Q: What does r²SCAN+U give for ilmenite-type VCuO3 in R-3, No. 148?
A: The density is 5.35 g/cm³ and the energy above competing phases is 13 meV/atom.

Q: What does r²SCAN give for W2Si in Fddd?
A: The density is 15.23 g/cm³, the energy above competing phases is 1 meV/atom, the cohesive energy is 7.03 eV/atom and the states at Fermi level is 0.39 per eV per atom.

Task: estimate the r²SCAN result for Pt4Ag7 in Cm.
Answer: density 14.14 g/cm³, energy above competing phases 36 meV/atom, cohesive energy 3.92 eV/atom and states at Fermi level 0.38 per eV per atom

Task: estimate the r²SCAN result for Ga2AgLi2 in R-3m, No. 166.
Answer: density 5.70 g/cm³, energy above competing phases 51 meV/atom, cohesive energy 2.60 eV/atom and states at Fermi level 0.22 per eV per atom

Q: What does r²SCAN+rVV10 give for PdCo2Te6 in P-31m, No. 162?
A: The density is 7.91 g/cm³, the energy above competing phases is 7 meV/atom, the cohesive energy is 3.51 eV/atom and the states at Fermi level is 0.45 per eV per atom.

Task: estimate the r²SCAN result for Pt2Pd3 in I4/mmm, No. 139.
Answer: density 15.61 g/cm³, energy above competing phases 10 meV/atom, cohesive energy 4.74 eV/atom and states at Fermi level 1.54 per eV per atom

Q: What does r²SCAN give for SnBaS2 in P2_1/c, No. 14?
A: The density is 4.48 g/cm³, the energy above competing phases is -19 meV/atom and the cohesive energy is 4.31 eV/atom.
As measured, SnBaS2 (P21/c) has a density of 4.6298 g/cm³ (monoclinic, X-ray density).

Task: estimate the r²SCAN+rVV10 result for AlIn4LiSe8 in P-42m, No. 111.
Answer: density 4.88 g/cm³, energy above competing phases 15 meV/atom and cohesive energy 3.51 eV/atom

Q: What does r²SCAN+rVV10 give for monoclinic ScBiO3?
A: The density is 7.40 g/cm³, the energy above competing phases is 19 meV/atom and the cohesive energy is 5.67 eV/atom.

Q: What does r²SCAN+rVV10 give for SnCd2SiAs4 in I-4, No. 82?
A: The density is 5.41 g/cm³, the energy above competing phases is 3 meV/atom and the cohesive energy is 3.07 eV/atom.

Q: What does r²SCAN give for NiLaBN in P4/nmm, No. 129?
A: The density is 7.12 g/cm³, the energy above competing phases is 4 meV/atom, the cohesive energy is 5.93 eV/atom and the states at Fermi level is 0.44 per eV per atom.

Task: estimate the r²SCAN result for TaFeB in P-62m.
Answer: density 12.49 g/cm³, energy above competing phases 32 meV/atom, cohesive energy 6.84 eV/atom and states at Fermi level 0.39 per eV per atom

Q: What does r²SCAN+rVV10 give for GaCd2CuSe2S2 in Cm, No. 8?
A: The density is 5.23 g/cm³, the energy above competing phases is 124 meV/atom and the cohesive energy is 3.27 eV/atom.

Task: estimate the r²SCAN result for FeZr3N in Cmcm, No. 63.
Answer: density 6.96 g/cm³, energy above competing phases 47 meV/atom, cohesive energy 6.15 eV/atom and states at Fermi level 0.68 per eV per atom

Q: What does r²SCAN give for Th2Au3Al4Si2 in Cmmm?
A: The density is 9.36 g/cm³, the energy above competing phases is -33 meV/atom, the cohesive energy is 4.90 eV/atom and the states at Fermi level is 0.22 per eV per atom.

Task: estimate the r²SCAN result for Ir4Sc5Si10 in P4/mbm, No. 127.
Answer: density 6.80 g/cm³, energy above competing phases -10 meV/atom, cohesive energy 5.91 eV/atom and states at Fermi level 0.37 per eV per atom

Task: estimate the r²SCAN result for RuCa2Ge2 in C2/m, No. 12.
Answer: density 5.01 g/cm³, energy above competing phases 36 meV/atom, cohesive energy 4.27 eV/atom and states at Fermi level 0.54 per eV per atom

Q: What does r²SCAN give for YScSi in I4/mmm?
A: The density is 3.91 g/cm³, the energy above competing phases is -26 meV/atom, the cohesive energy is 5.01 eV/atom and the states at Fermi level is 0.54 per eV per atom.

Task: estimate the r²SCAN result for Ga5Co3Sc2 in Ibam, No. 72.
Answer: density 6.84 g/cm³, energy above competing phases 47 meV/atom, cohesive energy 4.06 eV/atom and states at Fermi level 0.35 per eV per atom

Task: estimate the r²SCAN result for Ti3CrAl2 in P-3m1.
Answer: density 4.54 g/cm³, energy above competing phases 56 meV/atom, cohesive energy 4.40 eV/atom and states at Fermi level 0.15 per eV per atom

Q: What does r²SCAN give for CaGeO3 in P-1?
A: The density is 3.94 g/cm³, the energy above competing phases is 25 meV/atom and the cohesive energy is 5.38 eV/atom.
Experimentally, it has a density of 3.75 g/cm³ (wollastonite type).

Q: What does r²SCAN give for fcc Y in Fm-3m?
A: The density is 4.45 g/cm³, the energy above competing phases is 87 meV/atom, the cohesive energy is 4.03 eV/atom and the states at Fermi level is 1.64 per eV per atom.
Measurements on Y (P63/mmc) find a cohesive energy of 4.47 eV per atom (heat of atomization). Measurements on Y (hcp, P63/mmc) find a density of 4.469 g/cm³ (300 K).

Q: What does r²SCAN+rVV10 give for TaRhSn in F-43m?
A: The density is 11.57 g/cm³, the energy above competing phases is -96 meV/atom and the cohesive energy is 6.40 eV/atom.

Q: What does r²SCAN give for Sc2GeS in R-3m?
A: The density is 4.14 g/cm³, the energy above competing phases is 22 meV/atom and the states at Fermi level is 0.20 per eV per atom.